[vdW-DF-C09] 3R graphite (C), two-dimensional crystal, 3 layers thick: cleavage energy = 0.97 J/m²
[PBE+D3(BJ)] IrTe2 (space group P-3m1, No. 164), two-dimensional crystal, 1-layer slab: cleavage energy = 1.11 J/m²
[PBE+D3] rhombohedral Sb2Se3, two-dimensional crystal, 1-layer slab: cleavage energy = 0.36 J/m²
[PBE+D3(BJ)] Sb2Se2Te (space group R3m, No. 160), two-dimensional crystal, 1-layer slab: cleavage energy = 0.46 J/m²
[MACE-MPA-0+D3(BJ) (machine-learned potential)] 2H-SnS2, two-dimensional crystal, 3 layers thick: cleavage energy = 0.35 J/m²
[PBE+D3(BJ)] InSe (space group R3m), sheet, 1 layer: cleavage energy = 0.31 J/m²
[PBE+D3(BJ)] ReMoS4 (space group Pmma, No. 51), two-dimensional crystal, 3 layers thick: cleavage energy = 0.61 J/m²
[PET-OMat-S+D3(BJ) (machine-learned potential)] Mo2WS6 (space group Cm, No. 8), two-dimensional crystal, 2 layers thick: cleavage energy = 0.51 J/m²
[rVV10] GeBi2Te4 (space group R3m, No. 160), two-dimensional crystal, 1-layer slab: cleavage energy = 0.46 J/m²
[MACE-MPA-0+D3(BJ) (machine-learned potential)] Bi2Y2Se3Te3 (space group Cm, No. 8), two-dimensional crystal, 2 layers thick: cleavage energy = 0.46 J/m²
[PBE+D3(BJ)] VHf2Se6 (space group C2/m, No. 12), two-dimensional crystal, 1-layer slab: cleavage energy = 0.49 J/m²
[PBE+D3(BJ)] MoWSe4 (space group C2/m, No. 12), two-dimensional crystal, 1-layer slab: cleavage energy = 0.57 J/m²